Calculated properties

Mn2ReCl7 [C2] | r2SCAN+rVV10 | theoretical density 4.14 g/cm^3 | energy relative to the most stable decomposition products 149 meV per atom | atomization energy per atom 3.63 eV/atom
tetragonal Ca1 Ni12 [#139] | r2SCAN meta-GGA | theoretical density 8.00 g/cm^3 | energy relative to the most stable decomposition products 43 meV per atom | atomization energy per atom 4.45 eV/atom | total DOS at the Fermi energy 1.21 per eV per atom
MnNi3N [P4/mmm] | r2SCAN meta-GGA | theoretical density 7.68 g/cm^3 | energy relative to the most stable decomposition products 105 meV per atom | atomization energy per atom 4.53 eV/atom | total DOS at the Fermi energy 0.64 per eV per atom
hexagonal Cu1 K1 Te1 [#194] | r2SCAN+rVV10 | theoretical density 4.56 g/cm^3 | energy relative to the most stable decomposition products -4 meV per atom | atomization energy per atom 3.21 eV/atom
triclinic Cu1 F7 Fe1 [#2] | r2SCAN meta-GGA | theoretical density 3.91 g/cm^3 | energy relative to the most stable decomposition products 46 meV per atom | atomization energy per atom 3.54 eV/atom
Pd2Sn [Pnma], no spin | r2SCAN meta-GGA | theoretical density 10.91 g/cm^3 | atomization energy per atom 4.35 eV/atom | total DOS at the Fermi energy 0.362 per eV per atom; vs lab value: Pd2Sn (paolovite, Pnma): density = 11.08 g/cm³ (calculated from cell, X-ray)
monoclinic Eu1 K1 P1 Se4 [#11] | r2SCAN+rVV10 | theoretical density 4.48 g/cm^3 | energy relative to the most stable decomposition products 13 meV per atom | atomization energy per atom 3.68 eV/atom | total DOS at the Fermi energy 0.14 per eV per atom
tetragonal Cu1 Nb1 Ti2 [#131] | r2SCAN+rVV10 | theoretical density 6.70 g/cm^3 | energy relative to the most stable decomposition products 55 meV per atom | atomization energy per atom 5.21 eV/atom | total DOS at the Fermi energy 0.68 per eV per atom